First-principles data

DFT-PBEsol gives monoclinic PtCuAl4 (C2/m, No. 12) (remark: doubtful) a near-Fermi-level density of states (DOS, window half-width ≈ 0.4 eV) of 0.324 states/eV per atom. DFT-PBEsol gives tetragonal RbK2TeH (P4/mmm, No. 123) a static relative permittivity of 12. MS-PBEl gives trigonal Ni3AuInBi (P3m1, No. 156) a near-Fermi-level density of states (DOS, window half-width ≈ 0.2 eV) of 0.455 states/eV per atom. vdW-DF2 gives a neutral interstitial O atom in monoclinic LaZn5Ga7 (C2, No. 5) (26-atom supercell) a near-Fermi-level density of states (DOS, window half-width ≈ 0.4 eV) of 0.366 states/eV per atom. DFT-HSE06 gives a (11-20)-oriented hexagonal LiAuC2 surface (P-6m2, No. 187) (13.1-Å-thick slab) a valence band maximum below the vacuum level of 6.7 eV. DFT-r2SCAN predicts that La substituting for Zr in AlB2-type ZrB2 (P6/mmm) (1 in 8) has a lattice parameter a of 3.196 angstrom, a c lattice constant of 3.663 angstrom, an average nearest-neighbor distance at the 12-coordinate dopant site of 2.677 angstrom and a ΔV_atom/V_atom of 5.016 %. DFT-r2SCAN gives a neutral Sr vacancy (site 2 of 2) in monoclinic NaSr2LaS4 (P2/m, No. 10) (32-atom supercell, elemental reference states) an E_form of 7.9 eV. DFT-HSE06 predicts that orthorhombic Ru5PdGa6 (Immm, No. 71) has a near-Fermi-level density of states (DOS, window half-width ≈ 0.4 eV) of 0.332 states/eV per atom. HSE12 predicts that an As atom occupying a Se lattice site in a sheet of HgTeSe2 (substitution level 1/24) has a CBM depth below vacuum of 5.4 eV. DFT-PBEsol gives a (100)-oriented orthorhombic WCrB surface (Immm, No. 71) (9.1-Å-thick slab) a surface formation energy of 4.3 J/m^2. DFT (LDA) gives Y substituting for Ti in B11 TiAg (P4/nmm) (1 in 16) (remark: doubtful: it includes the strain energy of another functional's geometry) a substitution energy of 0.9 eV. DFT-r2SCAN gives a (100)-oriented monoclinic CSi7 surface (C2/m, No. 12) (11.2-Å-thick slab) a vacuum work function of 4.5 eV.